Simulation summary

Ga substituting for Ge in GeSi3 (C2/m) (1 in 8) was studied in BLYP (remark: doubtful: it includes the strain energy of another functional's geometry), where its substitution energy E_sub equals 0.43 eV.
Antimony replacing selenium (next to 1 Nb and 2 W) in NbWSe₄ (#51) (1 in 16) was studied in PET-OMat-S (machine-learned potential) (remark: doubtful: it includes the strain energy of another functional's geometry), where its substitution energy E_sub equals 2.01 eV.
Within GGA-PBE, Se substituting for Sb in Ba2AgSb (Fm-3m) (1 in 8) (remark: doubtful: it includes the strain energy of another functional's geometry) is found to have a substitution energy E_sub of -0.79 eV.
Within PET-OMat-S (machine-learned potential), aluminum replacing mercury in Mg₂Hg (#62) (1 in 8) is found to have a substitution energy E_sub of 0.77 eV.